First-principles data

## (001) FeErC surface (P4_2/mmc, tetragonal)
r²SCAN results
work function: 2.76 eV

## ScTiFe3Si (P63mc), (10-10) surface
r²SCAN results
work function: 4.01 eV

## (100) In2Ge2Te surface (I4_1/amd, tetragonal)
r²SCAN+rVV10 results
work function: 4.14 eV

## (211) W5Si3 surface (I4/mcm, tetragonal)
r²SCAN results
work function: 4.59 eV

## hexagonal MnPtGa (P63/mmc), (10-12) surface
r²SCAN results
work function: 4.53 eV

## (041) Th2BC surface (Cmcm, orthorhombic)
r²SCAN results
work function: 3.34 eV

## (20-25) NiMn3Sc2 surface (R-3m, rhombohedral)
r²SCAN results
work function: 3.63 eV

## (110) CsCl-type ReTi surface
r²SCAN results
work function: 4.73 eV

## (110) Au2PdV2 surface (Immm, orthorhombic)
r²SCAN results
work function: 4.45 eV

## (101) AlFe2B2 MAB phase surface
PBEsol results
work function: 4.99 eV

## (112) orthorhombic Mn2B surface
r²SCAN results
work function: 4.18 eV

## Mn5Fe5Si6 (Amm2), (010) surface
r²SCAN results
work function: 4.89 eV

## (101) Co2CrVSi2 surface (P2_1/m, monoclinic)
PBEsol results
work function: 4.53 eV

## (111) Ga2Au surface (Fm-3m, cubic)
r²SCAN results
work function: 4.37 eV

## (10-10) Bi2Ta3Hf3 surface (R32, rhombohedral)
r²SCAN results
work function: 3.59 eV

## Y2Mn3Ga (R-3m), (10-11) surface
r²SCAN results
work function: 2.87 eV